Al4In2As5P (space group Cm) by DFT (PBEsol) (remark: doubtful: it includes the strain energy of another functional's geometry) => energy of mixing from In6As5P and Al6As5P in the Cm structure 3.422 meV/atom
monoclinic InAl5As5P (space group Cm) by DFT (PBEsol) (remark: doubtful: it includes the strain energy of another functional's geometry) => energy of mixing from In6As5P and Al6As5P in the Cm structure 5.086 meV/atom